## amorphous SiN:H containing 20 at.% hydrogen (modeled as Si₄₄N₆₂H₂₆), one Kr atom, transition-state geometry, bottleneck of one supercell, Si8N8 ring, centered 1.32 Å from the nearest atom of the pristine host, shortest guest–host distance 2.33 Å for Kr···H
r2SCAN+rVV10 results
remark: the glass is a bond-switching model
harmonic wavenumber ν̃ of the highest-frequency guest mode in a rigid glass matrix: 240 cm-1
2nd highest guest harmonic frequency in the frozen-host approximation: 160 cm-1

## RhSi (P213), Si on Rh's site paired with interstitial Rh, lowest such form found
PBEsol + dilute-defect thermodynamics with r2SCAN vibrations results
remark: not checked against measurements
lg c_d at thermal equilibrium, 400 °C, stoichiometric material, c_d per lattice site: -35.7
log₁₀ of the thermal-equilibrium defect concentration per lattice site at 400 °C for an 0.2 at.% Rh excess: -41.0
log₁₀ of the thermal-equilibrium defect concentration per lattice site at 400 °C for an 0.2 at.% Si excess: -28.9

## isolated system of one neutral iron atom and one neutral rhenium atom, pair energy minus the sum of the isolated-atom energies, lowest state found
scalar-relativistic r2SCAN results
remark: not checked against measurements
potential energy of interaction with the atoms 0.3 Å apart: 10658.4 eV
potential energy of interaction with the atoms 0.35 Å apart: 7057.1 eV
potential energy of interaction with the atoms 0.4 Å apart: 4768.6 eV
potential energy of interaction with the atoms 0.45 Å apart: 3320.3 eV
potential energy of interaction with the atoms 0.5 Å apart: 2377.6 eV
potential energy of interaction with the atoms 0.6 Å apart: 1279.5 eV

## EtSH adsorbed on TiN(111), with a full layer of O in the places of the next N, coverage 1.08 per nm², intact
r2SCAN+rVV10 results
remark: an idealized termination
deformation energy of the substrate: 0.56 eV
adsorbate deformation energy: 0.03 eV
ΔE_int of the deformed adsorbate and slab: -1.05 eV
adsorption energy contribution from nonlocal vdW correlation: -0.30 eV

## gaseous WHF5⁻, doublet, anion of: pentafluorohydridotungsten
ωB97X-D3(BJ) results
largest angle subtended at W by F and H: 179 degrees

## aqueous oxidation of the Si-Ge bond of SiH-Ge at a corner of a ten-atom cage cut from silicon and capped with H, as on a (111) face, with Si elsewhere (a cluster model of SiGe) by HO2⁻, 1 M etchant, +3 explicit H2O, multi-step oxidation
ωB97M-V/SMD//B3LYP-D4 results
remark: this method missed its lab check
electronic complexation energy (reactant complex minus separated reactants): -27.6 kJ mol⁻¹
electronic energy of TS1 (Si–O bond formation) relative to the isolated reactants: -23.7 kJ mol⁻¹
E_elec rel. to isolated reactants (INT, adduct): -52.8 kJ mol⁻¹
electronic energy of the second transition state relative to the separated reactants (Ge-O forms, Si-Ge breaks and O-O breaks): 6.0 kJ/mol
E_elec(PC) rel. to isolated reactants: -445.1 kJ mol⁻¹

## clean W(110) surface, reaction [C4H10O3Si]H* + MoCl5 → [C4H10O3Si]MoCl4* + HCl at a full inhibitor layer of butyltrihydroxysilane (bound by Si(nBu)(OH)3 → SiC4H11O3* + ½ H2; 5.4 per nm²), less one molecule per cell,, surface cell area 1.48 nm², p = 10 Pa
transition-state theory on optB88-vdW//r2SCAN+rVV10 results
remark: not checked against measurements; an unconfirmed saddle; each molecule is taken to wait as the bound ion; the adsorbed precursor is ionized, so this holds only at about one per cell; the reference layer relaxed to a lower form; with estimated vibrations
Arrhenius activation energy at 400 °C, relative to the adsorbed state: 1.25 eV
lg(k/s⁻¹) for the reaction starting from the adsorbed state, 400 °C: 2.0

## polar orthorhombic ZrO₂ (space group Pca2_1) with 12.5% of the cations replaced by Sc and 12.5% by Ta, 0 GPa, one Zr₂₄Sc₄Ta₄O₆₄ quasirandom supercell, spatially uniform +P to −P switching, cross-plane oxygen motion through Pbcm
DFT (LDA) results
remark: the same calculation in r2SCAN+rVV10 missed its lab check; real films switch at far lower fields
intrinsic switching field from the maximum slope of the energy path, forward: 16.3 MV/cm
theoretical intrinsic coercivity from the steepest slope of the polarization-reversal path, backward: 15.3 MV/cm

## hexagonal Ru (P6₃/mmc), open ledge with line direction [11̄00] on the (0001)-oriented surface, vicinal (112̄6), 4.0 Å terraces, step height 1 ML, no reconstruction, avg. of 2 alternating steps, avg. over Ru sites with CN = 11 for r_cut = 3.15 Å
DFT-PBEsol results
outward displacement from the bulk position normal to the vicinal surface: 0.04 angstrom
average relative bond-length change Δd/d_bulk: -0.4 %
mean energy of the filled d states (E_F set to zero): -3.22 eV

## HfBr₄ on an initially clean (111) surface of Cu₂O, non-dissociative adsorption, θ = 0.81 nm⁻²
r2SCAN+rVV10 results
remark: partly dissociated, with a bond stretched by over 18%; the gap nearly closes, so it's sensitive to the cell and method; the surface is metastable, as it has a lower form; a bond of the surface opens
d_min(Br_ads-Cu_surf): 2.26 angstrom
d_min(Hf_ads-O_surf): 1.87 angstrom
largest Br-Hf bond length change upon adsorption: 0.607 angstrom

## amorphous SiCN:H with a hydrogen content of 21 at.% (simulation cell Si₄₆N₃₂C₂₆H₂₈), reaction Si-C + NH3 → Si-NH2 + H-C of one molecule with one Si-C bond, at one 1.92 Å bond picked for a low transition state, with the attacked Si bonded to 1 H, 1 N and 2 C, and the leaving C to 1 H and 3 Si at angles of 97°, 112° and 133° to the bond
transition-state theory on r2SCAN+rVV10 results
remark: not checked against measurements; the glass is a bond-switching model; this glass's gap and easiest reactions may be those of defects; no tunnelling or back reaction
log10 rate coefficient (s⁻¹, molecule already at the bond, 400 °C): 5.0
base-10 logarithm of the per-bond reaction rate in s⁻¹ under equilibrium with the gas phase (p = 1 bar, T = 400 °C): -0.5
log10 rate coefficient (s⁻¹, molecule already at the bond, 900 °C): 8.4
base-10 logarithm of the per-bond reaction rate in s⁻¹ under equilibrium with the gas phase (p = 1 bar, T = 900 °C): 1.7

## amorphous ZnSnO₃ with one added Al atom, total charge +3, sample mean over the set of cells
PBEsol on r2SCAN geometries results
remark: not checked against measurements; a learned potential made the glass
E_m for migration 10 Å away from the lowest-energy site: 2.43 eV